Within CCSD(T)//ωB97X-D3(BJ), gaseous Ta(OEt) (name: ethoxotantalum) (remark: not checked against measurements) is found to have a negative-ion vertical detachment energy of 0.45 eV.
Within CCSD(T)//ωB97X-D3(BJ), gaseous RuFCl3 (name: trichlorofluororuthenium) (remark: not checked against measurements) is found to have a negative-ion vertical detachment energy of 4.75 eV.